At the HSE06 on r2SCAN geometries level, an O atom (bonded to 1 In, 2 Ga and 1 Zn; 2.86 Å from the defect) at interstitial H (charge -1; as H on metal; nearest metals In at 1.8 Å, Zn at 2.7 Å, Zn at 2.7 Å, Ga at 2.9 Å and Ga at 3.3 Å) in amorphous InGaZnO4 of low density (5.24 g/cm³) (remark: such values missed their lab check; a learned potential made the glass; usually not the lowest form at this charge) shows a C_Q(¹⁷O) of 3.99 MHz.
At the HSE06 on r2SCAN geometries level, an O atom (bonded to 2 In, 1 Ga and 1 Zn; 3.96 Å from the defect) at interstitial H (charge -1; as H on metal; nearest metals Zn at 1.6 Å, In at 1.9 Å, Ga at 2.8 Å, In at 2.9 Å and In at 2.9 Å) in amorphous In-Ga-Zn-O (In:Ga:Zn = 1:2:1) (remark: such values missed their lab check; a learned potential made the glass; usually not the lowest form at this charge) shows a C_Q(¹⁷O) of 3.04 MHz.
At the DFT-r2SCAN level, an O atom (bonded to 1 In and 2 Ga; 1.95 Å from the defect) at interstitial H (charge +1; as a hydroxyl; nearest metals Ga at 2.4 Å, In at 2.7 Å, Ga at 3.0 Å, Ga at 3.0 Å and In at 3.1 Å) in indium gallium oxide (amorphous, 1 In per 1 Ga) (remark: such values missed their lab check; a learned potential made the glass) shows a C_Q(¹⁷O) of 4.65 MHz and an asymmetry parameter of the nuclear quadrupole interaction of 0.44.
At the HSE06 on r2SCAN geometries level, an O atom (bonded to 3 In; 1.80 Å from the defect) at interstitial H (charge +1; as a hydroxyl; nearest metals In at 2.6 Å, In at 2.6 Å, In at 2.9 Å, In at 3.0 Å and In at 3.2 Å) in In$_{2}$O$_{3}$ in the amorphous phase (remark: such values missed their lab check; a learned potential made the glass; the sign means little, as η is near 1) shows a C_Q(¹⁷O) of 2.65 MHz.
At the HSE06 on r2SCAN geometries level, an O atom (bonded to 2 In and 1 Zn; 2.68 Å from the defect) at an O vacancy holding one H (charge +1; as H on metal; the missing O was bonded to 3 In and 1 Zn; nearest metals Zn at 2.2 Å, In at 2.2 Å, In at 2.3 Å, In at 2.3 Å and Zn at 3.4 Å) in indium zinc oxide (amorphous, 2 In per 1 Zn) (remark: such values missed their lab check; a learned potential made the glass) shows a C_Q(¹⁷O) of 4.35 MHz.
At the DFT-r2SCAN level, an O atom (bonded to 4 In; 3.84 Å from the defect) at interstitial H (charge +1; as a hydroxyl; nearest metals Ga at 2.4 Å, Zn at 2.6 Å, Zn at 2.8 Å, Ga at 2.8 Å and In at 3.0 Å) in amorphous In-Ga-Zn oxide (In:Ga:Zn = 1:1:2) (remark: such values missed their lab check; a learned potential made the glass) shows a C_Q(¹⁷O) of 4.37 MHz and an asymmetry parameter of the nuclear quadrupole interaction of 0.39.
According to r2SCAN with semicore states, an O atom (bonded to 1 In and 3 Zn at 1.91 to 2.15 Å) in amorphous In-Ga-Zn-O (In:Ga:Zn = 1:1:4) (quenched structure 1, no defects) (remark: such values missed their lab check; a learned potential made the glass) has a C_Q(¹⁷O) of 2.78 MHz.
At the HSE06 on r2SCAN geometries level, an O atom (bonded to 4 Zn; 3.84 Å from the defect) at interstitial H (charge -1; as H on metal; nearest metals Zn at 1.6 Å, Zn at 1.9 Å, Zn at 2.4 Å, Zn at 2.4 Å and Zn at 2.9 Å) in indium zinc oxide (amorphous, 1 In per 5 Zn) (remark: such values missed their lab check; a learned potential made the glass; usually not the lowest form at this charge; the sign means little, as η is near 1) shows a C_Q(¹⁷O) of -2.24 MHz.
At the DFT-r2SCAN level, an O atom (bonded to 3 In and 1 Ga; 3.07 Å from the defect) at an O vacancy (charge 0; the missing O was bonded to 2 Ga and 1 Zn; nearest metals Zn at 1.5 Å, Ga at 1.6 Å, Ga at 2.3 Å, Ga at 2.5 Å and Ga at 3.4 Å) in amorphous In-Ga-Zn oxide (In:Ga:Zn = 2:1:1) (remark: such values missed their lab check; a learned potential made the glass) shows a C_Q(¹⁷O) of 1.97 MHz and an asymmetry parameter of the nuclear quadrupole interaction of 0.87.
At the HSE06 on r2SCAN geometries level, an O atom (bonded to 4 In; to 3 In without the defect; 2.58 Å from the defect) at an O vacancy holding one H (charge +1; as H on metal; the missing O was bonded to 3 In; nearest metals In at 2.0 Å, In at 2.0 Å, In at 2.2 Å, Ga at 3.5 Å and Zn at 3.7 Å) in amorphous In-Ga-Zn-O (In:Ga:Zn = 3:1:2) (remark: such values missed their lab check; a learned potential made the glass) shows a C_Q(¹⁷O) of 3.02 MHz.
At the HSE06 on r2SCAN geometries level, an O atom (bonded to 3 In and 1 Ga; 3.41 Å from the defect) at interstitial H (charge -1; as H on metal; nearest metals Ga at 1.5 Å, Ga at 2.5 Å, In at 2.6 Å, In at 3.0 Å and In at 3.1 Å) in amorphous In-Ga-Zn-O (In:Ga:Zn = 2:2:1) (remark: such values missed their lab check; a learned potential made the glass; usually not the lowest form at this charge; includes a lasting rearrangement of the glass) shows a C_Q(¹⁷O) of 2.92 MHz.
According to LAK on r2SCAN geometries, an O atom (bonded to 2 In, 1 Ga and 1 Zn; to 1 In, 1 Ga and 1 Zn without the defect; 3.27 Å from the defect) at interstitial H (charge -1; as a hydroxyl; nearest metals Zn at 2.5 Å, In at 2.8 Å, In at 2.8 Å, Ga at 3.0 Å and Ga at 3.1 Å) in amorphous In-Ga-Zn oxide (In:Ga:Zn = 4:1:1) (remark: such values missed their lab check; a learned potential made the glass; it may ionize in a larger cell; metals trap two of the electrons, and in HSE06 such forms are almost never as stable as charge +1) has a C_Q(¹⁷O) of -3.80 MHz.
According to HSE06 on r2SCAN geometries, an O atom (bonded to 4 Zn; 2.55 Å from the defect) at an O vacancy (charge 0; the missing O was bonded to 1 In and 3 Zn; nearest metals Zn at 1.6 Å, Zn at 1.8 Å, In at 1.9 Å, Zn at 3.1 Å and Zn at 3.2 Å) in indium zinc oxide (amorphous, 1 In per 3 Zn) (remark: such values missed their lab check; a learned potential made the glass; it may ionize in a larger cell) has a C_Q(¹⁷O) of 3.37 MHz.
At the LAK on r2SCAN geometries level, an O atom (bonded to 2 In and 1 Ga; 3.71 Å from the defect) at interstitial H (charge -1; as a hydroxyl; nearest metals Zn at 2.5 Å, Zn at 2.6 Å, In at 2.7 Å, In at 2.9 Å and Zn at 2.9 Å) in amorphous In-Ga-Zn-O (In:Ga:Zn = 2:1:3) (remark: such values missed their lab check; a learned potential made the glass; it may ionize in a larger cell; metals trap two of the electrons, and in HSE06 such forms are almost never as stable as charge +1) shows a C_Q(¹⁷O) of 4.03 MHz.
At the LAK on r2SCAN geometries level, an O atom (bonded to 2 In and 2 Zn; 2.97 Å from the defect) at an O vacancy (charge 0; the missing O was bonded to 1 In, 1 Ga and 1 Zn; nearest metals Ga at 1.5 Å, Zn at 1.6 Å, In at 2.2 Å, Zn at 3.3 Å and Zn at 3.4 Å) in amorphous In-Ga-Zn oxide (In:Ga:Zn = 2:1:2) (remark: such values missed their lab check; a learned potential made the glass) shows a C_Q(¹⁷O) of 2.87 MHz.
According to DFT-r2SCAN, an O atom (bonded to 3 Ga; 3.08 Å from the defect) (the highest in coupling of 3 such) at an O vacancy (charge 0; the missing O was bonded to 3 Ga; nearest metals Ga at 1.3 Å, Ga at 1.8 Å, Ga at 1.9 Å, Ga at 3.2 Å and Ga at 3.4 Å) in Ga$_{2}$O$_{3}$ in the amorphous phase (remark: such values missed their lab check; a learned potential made the glass; includes a lasting rearrangement of the glass) has a C_Q(¹⁷O) of 6.52 MHz and an asymmetry parameter of the nuclear quadrupole interaction of 0.31.
According to DFT-r2SCAN, an O atom (bonded to 2 In and 2 Zn; 3.50 Å from the defect) at an O vacancy (charge +2; the missing O was bonded to 2 In and 1 Zn; nearest metals Zn at 2.0 Å, In at 2.4 Å, In at 2.6 Å, In at 3.1 Å and Zn at 3.1 Å) in amorphous In-Ga-Zn-O (In:Ga:Zn = 4:2:3) (remark: such values missed their lab check; a learned potential made the glass) has a C_Q(¹⁷O) of 2.25 MHz and an asymmetry parameter of the nuclear quadrupole interaction of 0.72.
At the LAK on r2SCAN geometries level, an O atom (bonded to 3 In and 1 Zn; 2.54 Å from the defect) at an O vacancy holding two H (charge +2; as one H on metal and a hydroxyl; the missing O was bonded to 3 In; nearest metals In at 1.8 Å, In at 2.5 Å, In at 2.7 Å, Zn at 3.3 Å and In at 3.5 Å) in amorphous In-Ga-Zn oxide (In:Ga:Zn = 3:1:1) (remark: such values missed their lab check; a learned potential made the glass) shows a C_Q(¹⁷O) of 3.95 MHz.
According to LAK on r2SCAN geometries, an O atom (bonded to 4 In; 3.08 Å from the defect) at an O vacancy (charge +2; the missing O was bonded to 4 In and 1 Zn; nearest metals Zn at 2.2 Å, In at 2.5 Å, In at 2.6 Å, In at 2.7 Å and In at 2.8 Å) in indium zinc oxide (amorphous, 5 In per 1 Zn) (remark: such values missed their lab check; a learned potential made the glass) has a C_Q(¹⁷O) of -1.36 MHz.
According to LAK on r2SCAN geometries, an O atom (bonded to 2 In and 1 Zn; 3.18 Å from the defect) at interstitial H (charge -1; as H on metal; nearest metals In at 1.8 Å, Zn at 2.3 Å, Zn at 2.7 Å, Zn at 2.9 Å and Zn at 3.0 Å) in amorphous In-Zn oxide (In:Zn = 1:1) (remark: such values missed their lab check; a learned potential made the glass; usually not the lowest form at this charge; includes a lasting rearrangement of the glass) has a C_Q(¹⁷O) of 3.23 MHz.
According to DFT-r2SCAN, an O atom (bonded to 3 In and 1 Ga; 3.27 Å from the defect) at interstitial H (charge -1; as H on metal; nearest metals Ga at 1.6 Å, In at 2.5 Å, In at 2.7 Å, Ga at 3.2 Å and Ga at 3.3 Å) in amorphous In-Ga-Zn-O (In:Ga:Zn = 3:2:1) (remark: such values missed their lab check; a learned potential made the glass; usually not the lowest form at this charge; includes a lasting rearrangement of the glass; the sign means little, as η is near 1) has a C_Q(¹⁷O) of 2.01 MHz and an asymmetry parameter of the nuclear quadrupole interaction of 0.96.
According to LAK on r2SCAN geometries, an O atom (bonded to 3 Ga at 1.85 to 1.92 Å) in amorphous In-Ga oxide (In:Ga = 1:5) (defect-free, quenched sample 1) (remark: such values missed their lab check; a learned potential made the glass) has a C_Q(¹⁷O) of 4.35 MHz.
According to DFT-r2SCAN, an O atom (bonded to 1 In, 1 Ga and 1 Zn; 2.88 Å from the defect) at an O vacancy holding one H (charge -1; as H on metal; the missing O was bonded to 2 Ga and 1 Zn; nearest metals Zn at 1.9 Å, Ga at 2.0 Å, Ga at 2.7 Å, Ga at 3.2 Å and In at 3.4 Å) in amorphous In-Ga-Zn oxide (In:Ga:Zn = 1:3:2) (remark: such values missed their lab check; a learned potential made the glass; metals trap two of the electrons, and in HSE06 such forms are almost never as stable as charge +1) has a C_Q(¹⁷O) of 3.65 MHz and an asymmetry parameter of the nuclear quadrupole interaction of 0.58.
At the LAK on r2SCAN geometries level, an O atom (bonded to 4 In; to 3 In without the defect; 2.52 Å from the defect) at interstitial H (charge -1; as H on metal; nearest metals In at 1.8 Å, In at 1.9 Å, Ga at 3.1 Å, Ga at 3.3 Å and In at 3.3 Å) in amorphous In-Ga-Zn oxide (In:Ga:Zn = 10:1:1) (remark: such values missed their lab check; a learned potential made the glass; usually not the lowest form at this charge; includes a lasting rearrangement of the glass) shows a C_Q(¹⁷O) of 2.93 MHz.
According to LAK on r2SCAN geometries, an O atom (bonded to 3 Ga; 2.79 Å from the defect) at an O vacancy (charge +2; the missing O was bonded to 4 Ga; nearest metals Ga at 2.1 Å, Ga at 2.1 Å, Ga at 2.1 Å, Ga at 2.2 Å and Ga at 3.3 Å) in indium gallium oxide (amorphous, 1 In per 2 Ga) (remark: such values missed their lab check; a learned potential made the glass) has a C_Q(¹⁷O) of 6.55 MHz.
According to r2SCAN with semicore states, an O atom (bonded to 3 In and 1 Zn at 2.00 to 2.31 Å) in amorphous In-Ga-Zn-O (In:Ga:Zn = 5:1:3) (quenched structure 2, no defects) (remark: such values missed their lab check; a learned potential made the glass) has a C_Q(¹⁷O) of -2.10 MHz.
At the LAK on r2SCAN geometries level, an O atom (bonded to 1 Ga and 3 Zn; to 1 Ga and 2 Zn without the defect; 3.49 Å from the defect) at interstitial H (charge +1; as a hydroxyl; nearest metals Zn at 2.4 Å, Ga at 2.4 Å, Ga at 2.5 Å, Ga at 2.5 Å and Zn at 2.6 Å) in amorphous In-Ga-Zn-O (In:Ga:Zn = 1:3:6) (remark: such values missed their lab check; a learned potential made the glass; includes a lasting rearrangement of the glass; the sign means little, as η is near 1) shows a C_Q(¹⁷O) of -3.33 MHz.
According to DFT-r2SCAN, an O atom (bonded to 3 Zn at 1.84 to 1.93 Å) in gallium zinc oxide (amorphous, 1 Ga per 5 Zn) (quenched structure 2, no defects) (remark: such values missed their lab check; a learned potential made the glass) has a C_Q(¹⁷O) of 4.44 MHz and an asymmetry parameter of the nuclear quadrupole interaction of 0.63.